DFT results

Formula	Case	Method	Remark	FWHM at 0 K of the luminescence from hole capture by a centre of charge -1 [eV]
monoclinic hafnia	Cu_i, M_tot = 1 μ_B at q = 0, M_tot = 0 μ_B at q = -1	DD-r2SCAN	one charge is never the lowest (negative U); the host also self-traps holes; such values missed their lab check	0.51